Calculated properties

Mg2CdZn3O6 in R3 / DFT-HSE06 / calculated band gap 2.93 eV
Sn2S3Se in Imm2 / HSE06@PBE / calculated widest gap near the Fermi level 1.345 eV / calculated gap between filled and empty levels 1.345 eV
MgFeF4 (010) in Cmmm, 10.2 Å slab / DFT-PBEsol / net moment 0.67 μB/atom
HfPtSe4 in P-3m1, neutral V_Pt defect, calculated in a cell of 24 atoms / rev-vdW-DF2 / density of states within about 0.4 eV of the Fermi level 0.265 states/eV per atom
HfTi3O8 in P2, neutral V_Ti defect (site 2 of 3), 24-atom supercell, referenced to the pure elements / DFT-PBE / defect formation energy 14.98 eV
rock-salt cesium bromide / PBE+D4 / shear modulus (Hill average) 5.31 GPa / Young's modulus (Hill average) 13.82 GPa / elastic constant C11 28.06 GPa / elastic constant C12 3.33 GPa / elastic constant C44 2.77 GPa / Poisson's ratio (Hill average) 0.301; vs experiment: CsBr (cubic, Pm-3m): shear modulus 8.8 GPa (293 K, polycrystal average from single-crystal data), Young's modulus 23 GPa (293 K, polycrystal average from single-crystal data), Poisson's ratio 0.26 (293 K, polycrystalline average calculated from single-crystal elastic data)
Ta3W2C5 in Immm / DFT-PBE / density of states within about 0.4 eV of the Fermi level 0.398 states/eV per atom / shear modulus (Hill average) 200.9 GPa / Young's modulus (Hill average) 503.6 GPa / highest zone-centre vibration of the computed cell 674.5 cm⁻¹
Ta3ReS4Te4 in Pm / PBE+D3(BJ) / volume 21.6 Å³/atom